First-principles data

compound; case; functional; remark; Mg 2p3/2 core-electron binding energy (CEBE) from the adsorbate-free substrate's vacuum level on a scale anchored to one measured line [eV]
clean MgO(100) slab; "surface Mg atom (bonded to 5 O; 2.2 Å below the adsorbate-free surface's top heavy atom) beside intact adsorbed Si2Cl6, coverage 0.71 per nm²"; r2SCAN ΔSCF on r2SCAN+rVV10 geometries; "its lab check passed, but had no case like this; its calibration, in a metal, may not carry over; a bond of the surface opens"; 53.61